DFT results

NH₂O⁻-induced splitting of Si(OH)₃-GeH₃ (SiGe model cluster) at its Si–Ge bond under aqueous conditions, 3 additional explicit H₂O, etchant at 1 mol L⁻¹, associative reaction path by ωB97M-V/C-PCM//B3LYP-D4 (remark: this method missed its lab check; ωB97M-V's barriers for Ge and SiGe are far above those from measured etch rates) => Gibbs energy barrier at 25 °C (largest rise from the reactants or any minimum reached first) 45.9 kJ/mol, log10 of the Eyring rate per bond in s⁻¹ (25 °C, 1 mol/L of etchant) 4.7
aqueous-phase reaction between HF₂⁻ and SiH(OSiH₃)₂–OSiH₃ (hydrogen silsesquioxane cluster model) that breaks the Si–O bond, associative pathway, second alternative to the lowest one located, 3 additional explicit waters, etchant concentration 1 mol/L by LC-ωPBE-D3(BJ)/SMD//B3LYP-D4 (remark: this method missed its lab check; rough, as a constrained structure stands in for a saddle) => Gibbs energy barrier at 25 °C (largest rise from the reactants or any minimum reached first) 61.9 kJ/mol
NH₂O⁻-induced splitting of SiH(GeH₃)(OH)-GeH₃ (SiGe model cluster) at its Si–Ge bond under aqueous conditions, 3 additional explicit water molecules, 1 M etchant, associative pathway, not the lowest path found by r2SCAN-D4/SMD//B3LYP-D4 (remark: this method missed its lab check; ωB97M-V's barriers for Ge and SiGe are far above those from measured etch rates) => Gibbs energy barrier at 25 °C (largest rise from the reactants or any minimum reached first) 46.2 kJ/mol
Si-C bond breaking by aqueous N(CH₃)₄⁺ OH⁻ etchant in the Si(OH)F₂-CH₃ cluster model of low-k carbon-doped oxide, 3 additional explicit water molecules, 1 M preassociated etchant, associative pathway by PBE0-D3(BJ)/SMD//B3LYP-D4 (remark: this method missed its lab check) => Gibbs energy barrier at 25 °C (largest rise from the reactants or any minimum reached first) 138.8 kJ/mol, log10 of the Eyring rate per bond in s⁻¹ (25 °C, 1 mol/L of preassociated etchant) -11.5
the aqueous oxidation of the Si-H bond of Si(GeH3)(SiH3)2-H (a cluster model of SiGe) by H2O2, 3 further explicit waters, etchant at 1 mol/L, multistep oxidation by PBE0-D3(BJ)/SMD//B3LYP-D4 (remark: this method missed its lab check) => Gibbs energy barrier at 25 °C (largest rise from the reactants or any minimum reached first) 131.7 kJ/mol, log10 of the Eyring rate per bond in s⁻¹ (25 °C, 1 mol/L of etchant) -10.3
HF₂⁻-induced splitting of SiF₃-OSiH₃ (SiO₂ model cluster) at its Si–O bond under aqueous conditions, 2 additional explicit water molecules, 1 M etchant, associative pathway, not the lowest path found by PBE0-D3(BJ)/SMD//B3LYP-D4 (remark: this method missed its lab check; rough, as a constrained structure stands in for a saddle) => Gibbs energy barrier at 25 °C (largest rise from the reactants or any minimum reached first) 32.9 kJ/mol
aqueous Si–H oxidation of SiF₃-H with ClO⁻ as the oxidizing agent, with 3 extra water molecules treated explicitly, 1 mol L⁻¹ etchant, oxidation via a multistep mechanism by PBE0-D3(BJ)/SMD//B3LYP-D4 (remark: this method missed its lab check; only the oxidant's O transfer was searched, and its Cl transfer may be much faster) => Gibbs energy barrier at 25 °C (largest rise from the reactants or any minimum reached first, even off the path) 51.2 kJ/mol, log10 of the Eyring rate per bond in s⁻¹ (25 °C, 1 mol/L of etchant) 3.8
the aqueous cleavage of the Zr-O bond of Zr(OH)3-OZr(OH)3 (a cluster model of ZrO2) by H3PO4, 4 further explicit waters, etchant at 1 mol/L, a path on which the metal first binds the new group by ωB97M-V/SMD//B3LYP-D4 (remark: this method missed its lab check; a lower path may exist; the metal has fewer neighbors than in many solids, so may react far more easily than its film; the metal may hold too few waters; ωB97M-V's barriers on metals are below measured ones; forms with a further bridge, which can be much lower, were left out) => Gibbs energy barrier at 25 °C (largest rise from the reactants or any minimum reached first, even off the path) 58.9 kJ/mol, log10 of the Eyring rate per bond in s⁻¹ (25 °C, 1 mol/L of etchant) 2.5
the aqueous cleavage of the Ge-Si bond of GeH(OH)2-SiH3 (a cluster model of SiGe) by water (helped by NH3), 3 further explicit waters, etchant at 1 mol/L, associative path by ωB97M-V/SMD//B3LYP-D4 (remark: this method missed its lab check; ωB97M-V's barriers for Ge and SiGe are far above those from measured etch rates) => Gibbs energy barrier at 25 °C (largest rise from the reactants or any minimum reached first) 119.6 kJ/mol, log10 of the Eyring rate per bond in s⁻¹ (25 °C, 1 mol/L of etchant) -8.2, log10 of the second-order Eyring rate constant per bond in L mol⁻¹ s⁻¹ (25 °C, dilute limit) -8.2
SiH(OH)₂-GeH₃ + ClO⁻ reaction in aqueous solution (Si–Ge bond oxidation, SiGe cluster model), with 3 extra water molecules treated explicitly, 1 mol L⁻¹ etchant, oxidation via a multistep mechanism by r2SCAN-D4/SMD//B3LYP-D4 (remark: this method missed its lab check; only the oxidant's O transfer was searched, and its Cl transfer may be much faster; ωB97M-V's barriers for Ge and SiGe are far above those from measured etch rates) => Gibbs energy barrier at 25 °C (largest rise from the reactants or any minimum reached first) 29.7 kJ/mol, log10 of the Eyring rate per bond in s⁻¹ (25 °C, 1 mol/L of etchant) 7.6
the aqueous cleavage of the Si-O bond of Si(CH2CH2CF3)(OH)2-OSiH3 (a cluster model of a low-k film or a silane's monolayer) by H3PO4, 3 further explicit waters, etchant at 1 mol/L, a second alternative to the lowest path found, associative path by PBE0-D3(BJ)/SMD//B3LYP-D4 (remark: this method missed its lab check) => Gibbs energy barrier at 25 °C (largest rise from the reactants or any minimum reached first) 83.4 kJ/mol
the aqueous oxidation of the Ge-Si bond of GeH2(OH)-SiH3 (a cluster model of SiGe) by H2O2 with F⁻, 3 further explicit waters, etchant at 1 mol/L, its parts already together, an alternative to the lowest path found, multistep oxidation by ωB97M-V/SMD//B3LYP-D4 (remark: this method missed its lab check; rough, as a constrained structure stands in for a saddle; ωB97M-V's barriers for Ge and SiGe are far above those from measured etch rates) => Gibbs energy barrier at 25 °C (largest rise from the reactants or any minimum reached first) 91.0 kJ/mol